First-principles data

When a Zn atom (neighbours O at 1.95, 1.96 and 1.99 Å; nearest metal Zn at 2.86 Å; 1.96 Å from the defect) at an O vacancy with one H 2.1 Å away (charge 0; as H on metal; the missing O was bonded to 4 Zn; the metals nearest to the vacant site are Zn at 1.9 Å, Zn at 2.0 Å, Zn at 2.1 Å, Zn at 2.4 Å and Zn at 2.7 Å) in amorphous indium-zinc oxide (1:5 In:Zn) is calculated with HSE06 on r²SCAN geometries (remark: not checked against measurements; a learned potential made the glass; it may ionize in a larger cell; the isotropic part lacks core polarization; this form is never the stable one in HSE06), the a$_{iso}$(⁶⁷Zn) is 175 MHz, the smallest-magnitude principal value of the ⁶⁷Zn hyperfine tensor is 167 MHz, the intermediate-magnitude principal value of the ⁶⁷Zn hyperfine tensor is 168 MHz and the ⁶⁷Zn hyperfine principal value (largest in magnitude) is 188 MHz. We ran HSE06 on r²SCAN geometries on a Zn atom (neighbours O at 1.92, 1.97, 2.03, 2.10 and 2.37 Å; nearest metal Zn at 3.00 Å; 4.25 Å from the defect) at an O vacancy with two H 3.8 and 4.0 Å away (charge +1; as unbonded H and H on metal; the missing O was bonded to 3 Ga; the metals nearest to the vacant site are Ga at 1.7 Å, Ga at 2.1 Å, Ga at 2.5 Å, Ga at 3.0 Å and Ga at 3.4 Å) in amorphous Ga-Zn oxide (Ga:Zn = 5:1) (remark: a learned potential made the glass; the isotropic part lacks core polarization; this form is never the stable one in HSE06) and found that its a$_{iso}$(⁶⁷Zn) is 4.7 MHz, its smallest-magnitude principal value of the ⁶⁷Zn hyperfine tensor is 4.2 MHz, its intermediate-magnitude principal value of the ⁶⁷Zn hyperfine tensor is 4.4 MHz and its ⁶⁷Zn hyperfine principal value (largest in magnitude) is 5.5 MHz. When a Zn atom (neighbours O at 1.94, 2.01 and 2.03 Å; H at 1.77 Å; nearest metal Zn at 3.10 Å; 1.77 Å from the defect) at an O vacancy holding one H (charge 0; as H on metal; the missing O was bonded to 1 Ga and 3 Zn; nearest metals Zn at 1.7 Å, Zn at 1.9 Å, Ga at 2.1 Å, Zn at 2.2 Å and In at 3.4 Å) in amorphous InGaZnO4 is calculated with LAK on r²SCAN geometries (remark: not checked against measurements; a learned potential made the glass; it may ionize in a larger cell; the isotropic part lacks core polarization; this form is never the stable one in HSE06), the a$_{iso}$(⁶⁷Zn) is 24.6 MHz, the smallest-magnitude principal value of the ⁶⁷Zn hyperfine tensor is 21.4 MHz, the intermediate-magnitude principal value of the ⁶⁷Zn hyperfine tensor is 22.4 MHz and the ⁶⁷Zn hyperfine principal value (largest in magnitude) is 30.2 MHz.